First-principles data

* MgIrZn2O6 (R3, rhombohedral), neutral Zn-on-Ir antisite defect (Zn(Ir)), periodic cell with 40 atoms: r2SCAN mean outward relaxation of the nearest neighbours around the defect 0.121 Å, greatest distance moved by any host atom 0.335 Å
* Sc2ZrZn (P4/mmm, tetragonal): optB88-vdW calculated E_gap 0.00 eV
* MgAuAg3 (Cmcm), (010) surface, 10.4 Å film: MS-PBEl mean density of states in a window of roughly ±0.2 eV centred on EF 0.286 states/eV per atom
* LuVO4 (C2/c, monoclinic), In incorporated on the vanadium sublattice (In(V)), 1/4 substitution: vdW-DF2 (remark: doubtful) calculated widest band gap in the vicinity of the Fermi level 1.979 eV [lab value: undoped LuVO4 (I41/amd): band gap = 3.8 eV (single crystal)]